Calculated properties

compound  space group  case  experimental value  functional  remark  result
trigonal HfTi5N6  P-31m  in the unit cell of HfMo5N6  -  r2SCAN+SOC  -  density of electronic states g(E) within roughly 0.4 eV on either side of the Fermi level 0.574 states/eV per atom
orthorhombic PdNi3  Cmmm  -3.6% (100) biaxial strain  -  PBEsol  -  lattice parameter along the a axis 5.265 Å; b-axis lattice constant 6.843 Å; cell length c 2.480 Å; mass density 10.50 g/cm3; mean nearest-neighbor separation 2.480 Å; minimum distance from Pd to its nearest neighbors 2.480 Å
Mg5Se4Te  I-4m2  -  -  r²SCAN  -  harmonic mean of the directional hole effective masses 0.725 m_0
cubic ZrNbF6  Fm-3m  (001)-plane biaxial strain: +3%, cell clamped out of plane  -  PBE  -  density of electronic states g(E) within roughly 0.2 eV on either side of the Fermi level 1.183 states/eV per atom; energy difference ΔE with respect to the unstrained lattice 25.36 meV/atom; mean in-plane stress σ∥ (positive = tensile) 6.723 GPa
cubic GdAg3B  Pm-3m  -  -  PBE+U  -  maximum site-projected spin moment 7.183 μB
monoclinic Li2H2OS  Pm  -  -  PBE  doubtful  harmonic mean of the directional hole effective masses 0.814 m_0
orthorhombic calcium fluoride  Pnnm  -  CaF2 (fluorite, Fm-3m): electronic permittivity 2.06 (at optical frequencies), refractive index 1.434 (visible light)  PBEsol  -  lowest zone-centre optic mode frequency (negative when imaginary) 50.15 1/cm; average high-frequency dielectric constant 2.132; isotropically averaged refractive index n(λ → ∞) 1.460
orthorhombic TaTiN2  Pmm2  -  -  PBE  -  calculated band gap 0.0 eV